We ran r2SCAN+rVV10 on the reaction MoCl5 → MoCl4* + Cl* at a full inhibitor layer of pyridine (bound by pyridine → pyridine*; 2.5 per nm²), less one molecule per cell, on pristine Ru(0001) (1.57 nm² surface unit cell) and found that its Bader charge of the reacting Ru atom at the transition state is 0.12 e, its Bader charge of the reacting Mo atom at the transition state is 1.45 e and its Bader charge of the reacting Cl atom at the transition state is -0.55 e.